{"compound": "boron arsenide", "space_group": "F-43m, cubic", "system": "in shear on (111) along [11-2], other stresses relaxed", "method": "DFT-r2SCAN", "strain normal to the shear plane at 1.4% shear strain [%]": 0.0, "strain normal to the shear plane at 3.5% shear strain [%]": 0.0, "strain normal to the shear plane at 7% shear strain [%]": 0.2, "strain normal to the shear plane at 10.5% shear strain [%]": 0.3, "strain normal to the shear plane at 14% shear strain [%]": 0.5, "strain normal to the shear plane at 17.5% shear strain [%]": 0.7}
{"compound": "iridium", "space_group": "Fm-3m, cubic", "system": "in shear on (110) along [1-10], other stresses relaxed", "method": "DFT-r2SCAN", "remark": "past the first instability in r2SCAN", "strain normal to the shear plane at 14% shear strain [%]": 0.2, "strain normal to the shear plane at 17.5% shear strain [%]": 0.3, "strain normal to the shear plane at 21% shear strain [%]": 0.3, "strain normal to the shear plane at 24.5% shear strain [%]": 0.4, "strain normal to the shear plane at 28% shear strain [%]": 0.3, "strain normal to the shear plane at 29.8% shear strain [%]": 0.2}
{"compound": "gallium nitride", "space_group": "P63mc, hexagonal", "system": "ordered Sc-for-Ga substitution (1 per 2 Ga sites), wurtzite structure, neutral GaScN2 cell of symmetry P3m1, Sc fills whole (0001) planes, in shear on (10-10) along [-12-10], other stresses relaxed", "method": "DFT-r2SCAN", "strain normal to the shear plane at 21% shear strain [%]": 4.0, "strain normal to the shear plane at 24.5% shear strain [%]": 4.9}
{"compound": "niobium nitride", "space_group": "Fm-3m, cubic", "system": "in shear on (001) along [110], other stresses relaxed", "method": "DFT-r2SCAN", "remark": "in r2SCAN the structure is unstable, or nearly so, even before it's strained", "strain normal to the shear plane at 17.5% shear strain [%]": 0.3, "strain normal to the shear plane at 21% shear strain [%]": 0.3, "strain normal to the shear plane at 24.5% shear strain [%]": 0.4, "strain normal to the shear plane at 28% shear strain [%]": 0.4, "strain normal to the shear plane at 31.5% shear strain [%]": 0.5, "strain normal to the shear plane at 35% shear strain [%]": 0.9}
{"compound": "TiN", "space_group": "Fm-3m", "system": "under a constant hydrostatic pressure of 4 GPa, in shear on (110) along [1-10], other stresses relaxed, stress and strain counted from the hydrostatic state", "method": "DFT-r2SCAN", "remark": "past the first instability in r2SCAN", "strain normal to the shear plane at 14% shear strain [%]": 2.8, "strain normal to the shear plane at 17.5% shear strain [%]": 4.4, "strain normal to the shear plane at 21% shear strain [%]": 6.2, "strain normal to the shear plane at 24.5% shear strain [%]": 8.2, "strain normal to the shear plane at 28% shear strain [%]": 10.3}
{"compound": "aluminum nitride", "space_group": "P63mc, hexagonal", "system": "wurtzite structure, under a constant hydrostatic pressure of 8 GPa, in shear on (0001) along [1-100], other stresses relaxed, stress and strain counted from the hydrostatic state", "method": "DFT-r2SCAN", "strain normal to the shear plane at 1.4% shear strain [%]": 0.0, "strain normal to the shear plane at 3.5% shear strain [%]": 0.1, "strain normal to the shear plane at 7% shear strain [%]": 0.3, "strain normal to the shear plane at 10.5% shear strain [%]": 0.6, "strain normal to the shear plane at 14% shear strain [%]": 1.0, "strain normal to the shear plane at 17.5% shear strain [%]": 1.4}
{"compound": "silicon", "space_group": "Fd-3m, cubic", "system": "ordered Ge-for-Si substitution (1 per 32 Si sites), neutral Si31Ge cell of symmetry I-43m, in shear on (111) along [11-2], other stresses relaxed", "method": "DFT-r2SCAN", "strain normal to the shear plane at 35% shear strain [%]": -1.0, "strain normal to the shear plane at 38.5% shear strain [%]": -1.6, "strain normal to the shear plane at 42% shear strain [%]": -1.9}
{"compound": "W", "space_group": "Im-3m", "system": "in shear on (123) along [-1-11], other stresses relaxed", "method": "DFT-r2SCAN", "strain normal to the shear plane at 19.2% shear strain [%]": 2.1, "strain normal to the shear plane at 21% shear strain [%]": 2.4}
{"compound": "Ru", "space_group": "P63/mmc", "system": "in shear on (10-10) along [0001], other stresses relaxed", "method": "DFT-r2SCAN", "strain normal to the shear plane at 1.4% shear strain [%]": 0.0, "strain normal to the shear plane at 3.5% shear strain [%]": 0.0, "strain normal to the shear plane at 7% shear strain [%]": 0.1, "strain normal to the shear plane at 10.5% shear strain [%]": 0.2, "strain normal to the shear plane at 12.2% shear strain [%]": 0.2, "strain normal to the shear plane at 14% shear strain [%]": 0.2}
{"compound": "NiSi", "space_group": "Pnma", "system": "MnP-type structure, axes b < a < c, in shear on (001) along [010], other stresses relaxed", "method": "DFT-r2SCAN", "strain normal to the shear plane at 1.4% shear strain [%]": 0.0, "strain normal to the shear plane at 3.5% shear strain [%]": 0.3, "strain normal to the shear plane at 7% shear strain [%]": 1.3, "strain normal to the shear plane at 8.8% shear strain [%]": 2.0, "strain normal to the shear plane at 9.9% shear strain [%]": 2.6, "strain normal to the shear plane at 10.5% shear strain [%]": 3.1}
{"compound": "tantalum nitride", "space_group": "P-6m2, hexagonal", "system": "WC-type structure, in shear on (10-11) along [-12-10], other stresses relaxed", "method": "DFT-r2SCAN", "strain normal to the shear plane at 1.4% shear strain [%]": 0.0, "strain normal to the shear plane at 3.5% shear strain [%]": 0.1, "strain normal to the shear plane at 7% shear strain [%]": 0.4, "strain normal to the shear plane at 10.5% shear strain [%]": 0.9, "strain normal to the shear plane at 14% shear strain [%]": 1.5, "strain normal to the shear plane at 17.5% shear strain [%]": 2.4}
{"compound": "molybdenum", "space_group": "Im-3m, cubic", "system": "in shear on (112) along [-1-11], other stresses relaxed", "method": "DFT-r2SCAN", "strain normal to the shear plane at 19.2% shear strain [%]": 0.6, "strain normal to the shear plane at 21% shear strain [%]": 0.8}